Calculated properties

TaNb2Mo5 (I4/mmm), neutral V_Mo defect (next to 2 Mo, 4 Nb and 2 Ta), 32-atom cell, from the pure elements by PET-MAD-S 1.6 (machine-learned potential) => formation enthalpy 2.55 eV